First-principles data

According to r2SCAN+rVV10, GaSe(0001) (P6₃/mmc) on Bi₂O₂Se(101) (I4/mmm) has an interfacial work of separation of 0.27 J/m², a shortest interatomic distance across the interface of 3.36 Å and an interfacial dipole of 0.01 eV.